Calculated properties

* interstitial V in amorphous Ta50C25N25, initially placed in the largest voids and relaxed, averaged over sites: r2SCAN (remark: this method missed its lab check; a learned potential made the glass; the glass settled further at some sites; single hops understate the barrier to diffusion) lowest hopping barrier (single jump) 2.42 eV
* an extra Be atom in amorphous Ti38B25N37, relaxed from the largest voids, mean over sites: RPBE on r2SCAN geometries (remark: the same calculation in r2SCAN missed its lab check; a learned potential made the glass; some hops end in hardly any well; single hops understate the barrier to diffusion) lowest hopping barrier (single jump) 1.07 eV, solution energy at the easiest hop's saddle against bulk Be 0.91 eV
* interstitial V in amorphous Ni60Nb40, initially placed in the largest voids and relaxed, averaged over sites: r2SCAN (remark: this method missed its lab check; a learned potential made the glass; single hops understate the barrier to diffusion) lowest hopping barrier (single jump) 1.23 eV
* interstitial Ga in amorphous W64B20N16, initially placed in the largest voids and relaxed, averaged over sites: r2SCAN (remark: this method missed its lab check; a learned potential made the glass; the glass settled further at some sites; other atoms move most in some hops; single hops understate the barrier to diffusion) lowest hopping barrier (single jump) 2.44 eV, solution energy at the easiest hop's saddle against bulk Ga 3.01 eV
* interstitial V in amorphous Ta50N32O18, initially placed in the largest voids and relaxed, averaged over sites: PBEsol on r2SCAN geometries (remark: the same calculation in r2SCAN missed its lab check; a learned potential made the glass; other atoms move most in some hops; some hops don't start from their lowest state; single hops understate the barrier to diffusion) lowest hopping barrier (single jump) 0.98 eV
* interstitial Ga in amorphous Ta50N32O18, initially placed in the largest voids and relaxed, averaged over sites: PBEsol on r2SCAN geometries (remark: the same calculation in r2SCAN missed its lab check; a learned potential made the glass; a lower path may be missing; single hops understate the barrier to diffusion) lowest hopping barrier (single jump) 1.56 eV, solution energy at the easiest hop's saddle against bulk Ga 2.16 eV
* interstitial Bi in amorphous TiN, initially placed in the largest voids and relaxed, averaged over sites: r2SCAN (remark: this method missed its lab check; a learned potential made the glass; other atoms move most in some hops; single hops understate the barrier to diffusion) lowest hopping barrier (single jump) 2.29 eV, solution energy at the easiest hop's saddle against bulk Bi 4.53 eV
* interstitial K in amorphous Ru50Ti50, initially placed in the largest voids and relaxed, averaged over sites: PBEsol on r2SCAN geometries (remark: the same calculation in r2SCAN missed its lab check; a learned potential made the glass; the glass settled further at some sites; single hops understate the barrier to diffusion) lowest hopping barrier (single jump) 1.04 eV